[MACE-MPA-0 (machine-learned potential)] tetragonal Cs4RuO4 (space group I4/m, no. 87) (remark: not the ground state; without LO-TO splitting): highest phonon wavenumber at q = 0 (without LO–TO splitting) = 575 cm-1
[DFT-PBEsol] tetragonal Tl4InBr5 (space group I4/m, no. 87) (remark: without LO-TO splitting): highest phonon wavenumber at q = 0 (without LO–TO splitting) = 84 cm-1
[rev-vdW-DF2] rhombohedral Nb2CSe2 (space group R-3m, no. 166) (remark: without LO-TO splitting): highest phonon wavenumber at q = 0 (without LO–TO splitting) = 567 cm-1
[PET-OMAD-S (machine-learned potential)] monoclinic CASN (space group P21, no. 4) (remark: without LO-TO splitting): highest phonon wavenumber at q = 0 (without LO–TO splitting) = 887 cm-1
[DFT (r2SCAN)] Ca3Mg2Ga4 (space group C2/m) (remark: without LO-TO splitting): highest phonon wavenumber at q = 0 (without LO–TO splitting) = 269 cm-1
[DFT-PBEsol] Y2TeS (space group R3m) (remark: without LO-TO splitting): highest phonon wavenumber at q = 0 (without LO–TO splitting) = 313 cm-1
[DFT-PBEsol] orthorhombic NbMoSi (space group Pnma, no. 62) (remark: without LO-TO splitting): highest phonon wavenumber at q = 0 (without LO–TO splitting) = 457 cm-1
[SevenNet-l3i5 (machine-learned potential)] HfZrC (space group P3m1) (remark: without LO-TO splitting): highest phonon wavenumber at q = 0 (without LO–TO splitting) = 515 cm-1
[MACE-MPA-0 (machine-learned potential)] orthorhombic Pb4SnSe2Te3 (space group Imm2, no. 44) (remark: without LO-TO splitting): highest phonon wavenumber at q = 0 (without LO–TO splitting) = 145 cm-1
[MACE-MPA-0 (machine-learned potential)] monoclinic Ti2NbPd8 (space group C2/m, no. 12) (remark: without LO-TO splitting): highest phonon wavenumber at q = 0 (without LO–TO splitting) = 218 cm-1
[DFT-PBEsol] tetragonal TaNiGa (space group I4mm, no. 107) (remark: without LO-TO splitting): highest phonon wavenumber at q = 0 (without LO–TO splitting) = 230 cm-1
[DFT-PBEsol] tetragonal Nb5Mo4Al (space group P4/mmm, no. 123) (remark: without LO-TO splitting): highest phonon wavenumber at q = 0 (without LO–TO splitting) = 318 cm-1
[MACE-MPA-0 (machine-learned potential)] tetragonal Co5CuGa4 (space group P4/mmm, no. 123) (remark: without LO-TO splitting): highest phonon wavenumber at q = 0 (without LO–TO splitting) = 229 cm-1
[DFT-PBEsol] monoclinic Pb2HgS3 (space group C2/m, no. 12) (remark: without LO-TO splitting): highest phonon wavenumber at q = 0 (without LO–TO splitting) = 279 cm-1
[DFT-PBEsol] hexagonal BaMo3Te3 (space group P63/m, no. 176) (remark: without LO-TO splitting): highest phonon wavenumber at q = 0 (without LO–TO splitting) = 259 cm-1
[PET-OMat-S+D3(BJ) (machine-learned potential)] rhombohedral MgBi2Te4 (space group R-3m, no. 166) (remark: without LO-TO splitting): highest phonon wavenumber at q = 0 (without LO–TO splitting) = 206 cm-1
[DFT-PBEsol] SrAuSbTe3 (space group P21/m) (remark: without LO-TO splitting): highest phonon wavenumber at q = 0 (without LO–TO splitting) = 151 cm-1
[DFT-PBEsol] tetragonal TiRh2Si (space group I4/mmm, no. 139) (remark: without LO-TO splitting): highest phonon wavenumber at q = 0 (without LO–TO splitting) = 327 cm-1
[DFT-PBEsol] hexagonal TaNbN2 (space group P-6m2, no. 187) (remark: without LO-TO splitting): highest phonon wavenumber at q = 0 (without LO–TO splitting) = 619 cm-1
[EAM (force field)] CoPt2Cu (space group P4/mmm) (remark: without LO-TO splitting): highest phonon wavenumber at q = 0 (without LO–TO splitting) = 245 cm-1
[PET-OMAD-S (machine-learned potential)] tetragonal Pd7CuAs2 (space group I4/mmm, no. 139) (remark: without LO-TO splitting): highest phonon wavenumber at q = 0 (without LO–TO splitting) = 242 cm-1
[SevenNet-l3i5 (machine-learned potential)] orthorhombic Fe5Ni6Cu (space group Cmmm, no. 65) (remark: without LO-TO splitting): highest phonon wavenumber at q = 0 (without LO–TO splitting) = 288 cm-1
[DFT-PBEsol] tetragonal Sc5AuAl4 (space group P4/mmm, no. 123) (remark: without LO-TO splitting): highest phonon wavenumber at q = 0 (without LO–TO splitting) = 288 cm-1
[DFT-PBEsol] Rh8In (space group I4/mmm) (remark: without LO-TO splitting): highest phonon wavenumber at q = 0 (without LO–TO splitting) = 226 cm-1